Simulation summary

* Rh2Si in Pnma: HSE (remark: not checked against measurements; this method has a lower state, which isn't used) ballistic-limit conductance per cross-sectional area, current crossing the (111) plane 0.456 ×10¹⁵ S/m², orientation-averaged ballistic conductance per unit area 0.467 ×10¹⁵ S/m²
* hexagonal Laves phase LuOs<sub>2</sub>, r2SCAN structure: r2SCAN + SOC ballistic-limit conductance per cross-sectional area, current crossing the (0001) plane 0.751 ×10¹⁵ S/m², ballistic-limit conductance per cross-sectional area, current crossing the (10-10) plane 0.422 ×10¹⁵ S/m², ballistic-limit conductance per cross-sectional area, current crossing the (11-20) plane 0.427 ×10¹⁵ S/m², ballistic-limit conductance per cross-sectional area, current crossing the (10-11) plane 0.561 ×10¹⁵ S/m²